Calculated properties

Compound & Symmetry & Functional & Result \\
\hline
Al3 Ga1 Pt12 & P$\bar{4}$2m, no. 111 & DFT-PBEsol & enthalpy of formation -0.65 eV/atom \\
Ni6 Sc1 Ti1 & P4/mmm, no. 123 & MACE-MPA-0 (machine-learned potential) & atomic volume 12.3 Å^3/atom \\